Computed values

r2SCAN run on near-interfacial C_i defect in the SiO₂-on-4H-SiC(11̄00) structure, interface 2, 0.6 Å into a-SiO₂, charge +2: bonded to 1 O + 1 Si, charge -2: bonded to 3 Si (remark: one site in one model; the same calculation in HSE06 missed its lab check) finished: effective correlation energy U_eff at charge state +1 = 1.19 eV